α-cristobalite SiO2(101) surface with a single-silanol density of 4.9 nm⁻², reaction O-Co(C5H5)* + H2O → O-Co(OH)* + CpH (co-reactant's ligand exchange; following O-H* + CoCp2 → O-Co(C5H5)* + CpH; the grafted Co is bonded to one O and one OH of the surface), slab model with a 1.63 nm² lateral cell
functional: r2SCAN+rVV10
remark: this method missed its lab check on barriers; a spin crossing wasn't calculated; the reference surface isn't in its lowest form; the reference surface relaxed to a lower form
transition-state energy (relative to the separated reactants): 0.28 eV
reverse barrier (from the adsorbed products): 0.41 eV

bare Pt(111), reaction EtOH → OEt* + H* (by O-H scission; EtOH = ethanol), 1.07 nm² cell
functional: optB88-vdW//r2SCAN+rVV10
remark: not checked against measurements; its electronic state is in doubt
reaction energy (from the separated reactants to the adsorbed products, with the surface annealed): 0.00 eV

bare GaAs(110) surface, Hf atom (in Cl3Hf; bonded to 3 Cl, and to As of the surface) of the adsorbed product of the step HfCl4 → HfCl3* + Cl*, surface coverage 0.74 nm⁻²
functional: PBEsol ΔSCF on r2SCAN+rVV10 geometries
remark: its lab check passed, but had no case like this; its calibration, in a metal, may not carry over; the product may have lower forms; less sure, as electrons probably drifted into a level that the hole pulls down; less sure for a transition metal in a compound
core-level Hf 4f7/2 binding energy (from the vacuum level of the adsorbate-free surface, calibrated to one measured line): 21.70 eV

CuAu-I ordered InGaAs2 in P-4m2, Si on Ga's site next to interstitial H, In and Ga in alternate (001) planes (the real alloy is mostly random), charge 0, Cs symmetry, local vibrational mode: the 2nd highest of 5, a bend or wag of H across its bond to Si
functional: HSE06 at r2SCAN's lattice
harmonic wavenumber (64-site cell, one k-point): 898 cm-1

Si dangling bond back-bonded to three Si atoms near the HfSiO4/Si(001) interface, 0.6 Å into the Si from interface 1, the upper (001) face of Si against HfSiO4, total charge 0, reaction: Si-H → bare Si + H in a nearby bond
functional: r2SCAN + harmonic transition-state theory
remark: one path at one site in one model; only H's modes are counted; no tunnelling; the same calculation in HSE06 missed its lab check
kinetic isotope effect on the forward rate, hydrogen over deuterium (at 125 °C): 2.1
kinetic isotope effect on the forward rate, hydrogen over deuterium (at 400 °C): 1.7
kinetic isotope effect on the reverse rate, hydrogen over deuterium (at 125 °C): 1.9
kinetic isotope effect on the reverse rate, hydrogen over deuterium (at 400 °C): 1.6

amorphous In-Ga-Zn-O (In:Ga:Zn = 1:4:1), In atom (neighbours O at 2.07, 2.08, 2.09, 2.10 and 2.29 Å; nearest metal Ga at 3.05 Å; 6.28 Å from the defect) at an O vacancy holding one H (charge 0; as H on metal; the missing O was bonded to 1 In, 1 Ga and 2 Zn; nearest metals Zn at 1.7 Å, Zn at 1.9 Å, Ga at 2.2 Å, In at 2.4 Å and Ga at 3.5 Å)
functional: r2SCAN meta-GGA
remark: not checked against measurements; a learned potential made the glass; this method's Ga and In couplings were 30 to 70% too small in two measured radicals; the isotropic part lacks core polarization; this form is never the stable one in HSE06
isotropic ¹¹⁵In hyperfine coupling: 106 MHz
principal ¹¹⁵In hyperfine value (smallest in size): 103 MHz
principal ¹¹⁵In hyperfine value (middle in size): 103 MHz
principal ¹¹⁵In hyperfine value (largest in size): 112 MHz

amorphous Ga-Zn oxide (Ga:Zn = 1:5), O atom (neighbours Ga at 1.85 Å (which has 3 O), Zn at 1.95 Å (4 O), Zn at 1.95 Å (3 O); 2.36 Å from the defect) at an O vacancy holding one H (charge 0; as H on metal; the missing O was bonded to 1 Ga and 3 Zn; nearest metals Ga at 1.7 Å, Zn at 2.0 Å, Zn at 2.0 Å, Zn at 2.2 Å and Zn at 3.1 Å)
functional: r2SCAN meta-GGA
remark: a learned potential made the glass; this form is never the stable one in HSE06
net s spin on the atom (in its PAW sphere): 0.004 electrons
net p spin on the atom (in its PAW sphere): 0.044 electrons

hydroxylated monoclinic ZrO2(-111), with 4.5 bridging OH per nm², reaction Ru(tmm)(CO)3 → Ru(tmm)(CO)2* + CO (Ru(tmm)(CO)3 = tricarbonyl(trimethylenemethane)ruthenium) at a full inhibitor layer of acetylacetone (enol) (bound by Hacac + OH* → C5H7O2* + H2O; 3.0 per nm²), 1.33 nm² cell, gas at 10 Pa
functional: transition-state theory on optB88-vdW//r2SCAN+rVV10
remark: not checked against measurements; from a constrained structure, not a true saddle; the final products' energy is unknown; with estimated vibrations
log10 of the net rate per site in s⁻¹, ignoring competing reactions (150 °C): -41.7
log10 of the net rate per site in s⁻¹, ignoring competing reactions (250 °C): -33.9
log10 of the net rate per site in s⁻¹, ignoring competing reactions (350 °C): -28.5